a-InGaZnO4 (low density, 4.75 g/cc), In atom (bonded to 6 O; 3.87 Å from the defect) at interstitial H (charge -1; as H on metal; nearest metals Ga at 1.7 Å, Zn at 1.7 Å, Zn at 3.4 Å, In at 3.6 Å and Zn at 3.6 Å) by LAK on r2SCAN geometries (remark: such values missed their lab check, which had only other elements; a learned potential made the glass; usually not the lowest form at this charge) => ¹¹⁵In quadrupolar coupling constant C_Q -194 MHz